Calculated properties

| compound | space group | method | longitudinal wave velocity of the polycrystalline aggregate [km/s] | transverse acoustic velocity v_T in polycrystalline form [km/s] | Debye temperature Θ_D from the average sound velocity [K] |
|---|---|---|---|---|---|
| Tb2B (terbium boride) | R-3m | DFT-PBEsol | 2.510 | 1.250 | 146.2 |
| TiGa3N4 | Pm-3m | DFT-PBEsol | 7.476 | 4.109 | 641.4 |
| Br3Ca3P | Pm-3m | PET-MAD-S 1.6 (machine-learned potential) | 4.788 | 2.881 | 309.2 |
| Sn3C5 | P-43m | DFT (r2SCAN) | 6.736 | 3.895 | 547.7 |
| ZrTiPd | Cmcm | DFT-PBEsol | 5.194 | 2.553 | 328.4 |
| Mg2HgGe | Fm-3m | BLYP | 3.463 | 1.855 | 223.4 |
| LaTiNi2 | Amm2 | DFT-PBEsol | 3.777 | 1.644 | 213.0 |
| Mg4OTe3 | P-43m | DFT-PBEsol | 4.111 | 1.874 | 212.2 |
| intermetallic CoPd2Al3 | P-3m1 | DFT (r2SCAN) | 5.729 | 2.544 | 360.8 |
| Ag2Hg2P2S3Se5 | P1 | DFT-PBEsol | 3.095 | 1.667 | 194.7 |
| As3BiIn4 | P-43m | PET-OMAD-S (machine-learned potential) | 3.455 | 1.804 | 192.4 |
| CdSSe2Zn2 | Cc | DFT-PBEsol | 4.314 | 2.177 | 255.4 |
| Mg3TlN (magnesium thallium nitride) | Pm-3m | PET-OMAD-S (machine-learned potential) | 4.658 | 2.628 | 341.2 |
| intermetallic HfTiNiW3 | R3m | hybrid DFT (HSE06) | 4.728 | 2.255 | 296.9 |
| intermetallic NbCuNi6 | Cmmm | hybrid DFT (HSE06) | 5.735 | 2.840 | 421.6 |
| TaNb2W2Mo | Cmmm | DFT-PBEsol | 5.095 | 2.488 | 327.6 |
| intermetallic TaNb2V2 | Cm | DFT-PBEsol | 4.838 | 1.781 | 239.9 |
| Li9BiSb2 (lithium bismuth antimonide) | Immm | DFT-PBEsol | 4.068 | 2.533 | 320.1 |
| intermetallic TaW3Nb2 | Cmm2 | DFT-PBEsol | 4.920 | 2.477 | 324.6 |
| AgAuCu2In4Ni2 | Cm | DFT (r2SCAN) | 4.050 | 1.996 | 257.5 |
| C4CrMo2Nb2V3 | I4mm | DFT-PBEsol | 7.965 | 4.583 | 672.9 |
| TaRuAs (tantalum ruthenium arsenide) | F-43m | PET-MAD-S 1.6+D3(BJ) (machine-learned potential) | 5.063 | 2.488 | 322.3 |
| intermetallic NbVW2 | F-43m | PET-OMAD-S (machine-learned potential) | 4.767 | 2.205 | 296.7 |
| AlBeGaSeTe3 | P1 | DFT-PBEsol | 3.822 | 2.241 | 248.3 |